DFT results

| Crystal | Space group | Case | Theory | Remark | Result |
|---|---|---|---|---|---|
| monoclinic ZrO2 | P21/c | Te on O's site, on the O site with 3 Zr neighbours at a mean 2.09 Å, net spin 0 μB at charge +8 and 1 μB at charge +7 | DD-r2SCAN | it has rearranged away from the named sites; one charge is never the lowest (negative U); an unsure charge correction; such values missed their lab check | reorganisation energy λ for q = +8, starting at the q = +7 equilibrium geometry 2.26 eV; reorganisation energy λ for q = +7, starting at the q = +8 equilibrium geometry 2.36 eV |
| silicon-rich hydrogenated amorphous silicon nitride (SiN:H) with 13% H (modelled as Si52N56H16) | - | reaction Si-N + H2O → Si-OH + H-N of one molecule with one Si-N bond, at the bond with the lowest transition state found | r2SCAN+rVV10 | barely checked against measurements; the glass is a bond-switching model; probably about 0.2 eV too low, to judge by coupled cluster on molecules | activation energy Ea from the lowest-energy pre-reaction state at the bond 0.43 eV |
| atomic O adsorbed on bare θ-TaN(0001), ending in Ta | - | coverage 1.12 per nm² | RPA@PBEsol//r2SCAN+rVV10 | not checked against measurements; the surface is metastable, as it has a lower form | energy of adsorption, negative when adsorption is favorable -7.92 eV |
| gaseous GeBr3I | - | name: tribromoiodogermane | binary-encounter-Bethe (BEB) theory on Hartree-Fock orbitals with an ωB97M-V threshold | not checked against measurements | total cross section for ionization by electron impact at 100 eV 17.8 Å²; total cross section for ionization by electron impact at 200 eV 13.1 Å²; total cross section for ionization by electron impact at 500 eV 7.28 Å²; total cross section for ionization by electron impact at 1000 eV 4.31 Å² |
| tBuCOOH adsorbed on diamond(100)-(2×1), with one H on each dimer atom | - | coverage 0.99 per nm², intact | rev-vdW-DF2//r2SCAN+rVV10 | not checked against measurements | energy of adsorption, negative when adsorption is favorable -0.36 eV |
| clean Ru(0001) | - | reaction HfCp(NMe2)3 → C11H22HfN3* + H* (by C-H scission; HfCp(NMe2)3 = (cyclopentadienyl)tris(dimethylamido)hafnium) at a full inhibitor layer of isopropanol (bound by iPrOH → C3H7O* + ½ H2; 3.8 per nm²), less one molecule per cell,, 1.57 nm² cell | r2SCAN+rVV10 | an unconfirmed saddle; the inhibitors move aside, over an unknown barrier | net Bader charge of the reacting C atom at the TS -0.28 e; net Bader charge of the reacting H atom at the TS -0.03 e |
| the gas-phase dissociative electron attachment e⁻ + Si(CF3)F → SiF + CF3⁻ | - | - | CCSD(T)//ωB97X-D3(BJ) | not checked against measurements | Eth (thermochemical, 0 K) 1.27 eV |
| NiCl2 bulk phase | R-3m | etch reaction NiCl2(s) + CH3CN(g) → NiCl2(CH3CN)(g) | rev-vdW-DF2//r2SCAN+rVV10 | only r2SCAN+rVV10 has a lab check's verdict | overall reaction energy per atom removed 1.23 eV |
| gas-phase ion-pair formation e⁻ + VO(OiPr) → VO⁻ + OiPr⁺ (rearranged) + e⁻ | - | - | PBE0-D3(BJ)//ωB97X-D3(BJ) | not checked against measurements | Eth (thermochemical, 0 K) 8.52 eV |
| gas-phase ion-pair formation e⁻ + Zn(EtCp)2 → Zn(EtCp)⁺ + EtCp⁻ + e⁻ | - | - | ωB97M-V//ωB97X-D3(BJ) | not checked against measurements | Eth (thermochemical, 0 K) 8.17 eV |
| interstitial molecular O2 in amorphous indium zinc oxide (In:Zn = 1:2) | - | at a site beside a void where it rests at charge 0 as a triplet O2 molecule, with O bonded to In at 2.38 Å, and O bonded to In at 2.57 Å | HSE06 (relaxed in HSE06) | a learned potential made the glass; not checked against measurements, and a related check on crystals missed; one site in one model | (0/2-) CTL below the CBM 0.48 eV; (0/-) CTL below the CBM 0.96 eV; (-/2-) CTL below the CBM 0.00 eV |
| CaSi2 | R-3m | vacancy on the Ca sublattice (VCa) | r2SCAN + transition-state theory with r2SCAN vibrations | this method missed its lab check on diffusion in compounds; a lower path may exist | log10 of the defect diffusion coefficient along the c axis in cm²/s at 300 °C -46.0 |
| dissociative attachment process e + ClO2 → O + ClO⁻ in the gas phase | - | - | CCSD(T)//ωB97X-D3(BJ) | not checked against measurements | Eth (thermochemical, 0 K) 0.17 eV |
| a free-standing (210) film of 3 cation layers cut from antipolar orthorhombic (Pbca) Hf0.5Zr0.5O2 | - | indexed on a 10.0 × 5.2 × 5.1 Å cell, Hf and Zr in alternate planes, bare | HSE06 on r2SCAN+rVV10 geometries | not checked against measurements | total energy of the corresponding bulk phase relative to the bulk m-phase (P21/c) 55.9 meV per cation |
| a-InGaZnO4 (low density, 5.24 g/cc) | - | O atom (of a hydroxyl; neighbours Ga at 1.96 Å (which has 5 O), Zn at 1.98 Å (4 O); H at 0.968 Å; 0.97 Å from the defect) at interstitial H (charge -1; as a hydroxyl; nearest metals Ga at 2.4 Å, Zn at 2.5 Å, Ga at 3.1 Å, Ga at 3.6 Å and Zn at 3.6 Å) | HSE06 on r2SCAN geometries | such values missed their lab check; a learned potential made the glass; it may ionize in a larger cell; metals trap two of the electrons, and in HSE06 such forms are almost never as stable as charge +1; includes a lasting rearrangement of the glass; the sign means little, as η is near 1 | ¹⁷O quadrupole coupling constant (C_Q) -6.45 MHz; EFG asymmetry parameter η 0.99 |
| gas-phase reaction SiH3(NsBu2) + H2O → SiH2(NsBu2)(OH) + H2 | - | - | CCSD(T)//PBE0-D3(BJ) | - | heat of reaction at 298 K (ΔH, negative if exothermic) -98.2 kJ/mol |
| a-HfO2 (6.7 OH/nm²) | - | reaction [C5H7O2]* + HfI4 → I* + [C5H7O2]HfI3* at a full inhibitor layer of acetylacetone (enol) (bound by Hacac + OH* → C5H7O2* + H2O; 3.3 per nm²), less one molecule per cell,, 1.19 nm² cell, gas at 10 Pa | transition-state theory on r2SCAN+rVV10 | not checked against measurements; from a constrained structure, not a true saddle; one patch of a glass that a learned potential made; the constraint may raise the top; with estimated vibrations | log10 of the attempt frequency for reaction from the adsorbed state in s⁻¹ at 250 °C 13.1; log10 of the forward rate constant from the adsorbed state (s⁻¹) at 250 °C -7.5 |
| bare Cu(111) versus amorphous Al2O3 with 7.2 OH per nm² | - | initial uptake of bis(cyclopentadienyl)dimethylhafnium with no inhibitor, precursor at 10 Pa | transition-state theory on rev-vdW-DF2//r2SCAN+rVV10 (no better than guessing on published processes) | this method missed its lab check on sticking probabilities; first steps on ideal surfaces, not a film's selectivity; one patch of a glass that a learned potential made; the limits are for a further step that takes 1 s or no time; the slab has a lower form; this approach missed its lab check on selectivity; uptake on Cu(111) may be too high | lower bound on the orders of magnitude by which uptake is faster on Cu(111) than on Al2O3 at 150 °C -12.6; lower bound on the orders of magnitude by which uptake is faster on Cu(111) than on Al2O3 at 250 °C -10.5; lower bound on the orders of magnitude by which uptake is faster on Cu(111) than on Al2O3 at 350 °C -8.7; upper end of the range of log10(rate on Cu(111) / rate on Al2O3) for uptake at 150 °C -7.0; upper end of the range of log10(rate on Cu(111) / rate on Al2O3) for uptake at 250 °C -5.7; upper end of the range of log10(rate on Cu(111) / rate on Al2O3) for uptake at 350 °C -4.6 |
| a-Al2O3 (7.2 OH/nm²) | - | reaction O-H* + MoO2Cl2 → O-MoO2Cl* + HCl at a full inhibitor layer of 1,2,4-triazole (bound by triazole + OH* → C2H2N3* + H2O; 2.7 per nm²), less one molecule per cell,, 1.11 nm² cell, gas at 10 Pa | transition-state theory on optB88-vdW//r2SCAN+rVV10 | not checked against measurements; one patch of a glass that a learned potential made; the slab has a lower form; with estimated vibrations | log10(r_net / s⁻¹) per site at 250 °C, competing reactions neglected 4.2; log10(r_net / s⁻¹) per site at 400 °C, competing reactions neglected 4.2; log10(r_net / s⁻¹) per site at 550 °C, competing reactions neglected 4.1 |
| reaction between adsorbed IrF and adsorbed H giving adsorbed Ir and adsorbed HF on Si-terminated IrSi(011) (indexed with b < a < c) | - | - | optB88-vdW//rev-vdW-DF2 | the same calculation in rev-vdW-DF2 missed its lab check; the saddle is only one stage's, and another may be higher; DFT didn't follow the whole path | activation energy Ea (reference: reactants adsorbed separately) 0.72 eV |
| rock-salt ZrP | - | - | LAK | not checked against measurements | spin-summed Fermi surface area 32.1 Å⁻²; ⟨vF⟩ 8.84 ×10⁵ m/s; DOS at EF 0.447 states/(eV atom) |
| amorphous In-Ga-Zn oxide (In:Ga:Zn = 4:2:3) | - | O atom (bonded to 4 In; 3.72 Å from the defect) at an O vacancy holding one H (charge -1; as H on metal; the missing O was bonded to 2 In and 2 Zn; nearest metals Zn at 1.8 Å, Zn at 1.9 Å, In at 2.1 Å, In at 2.5 Å and Zn at 3.6 Å) | r2SCAN meta-GGA | such values missed their lab check; a learned potential made the glass; it may ionize in a larger cell; metals trap two of the electrons, and in HSE06 such forms are almost never as stable as charge +1 | ¹⁷O quadrupole coupling constant (C_Q) -1.59 MHz; EFG asymmetry parameter η 0.23 |
| gaseous Co(CO)3⁻ | - | anion of: tricarbonylcobalt | ωB97M-V//ωB97X-D3(BJ) | - | spin multiplicity of the ground state 1 |
| amorphous indium gallium oxide with an atomic In:Ga ratio of 1:1 | - | In atom (bonded to 6 O at 2.16 to 2.33 Å), defect-free, quenched sample 2 | r2SCAN with semicore states | such values missed their lab check, which had only other elements; a learned potential made the glass | indium-115 quadrupolar coupling C_Q 50 MHz |